Simulation summary

With DFT-PBEsol, we obtain for the (110) facet of K2Pd3Se4 (Fmmm, no. 69) (8.2 Å film) an E_vac − EF of 4.59 eV.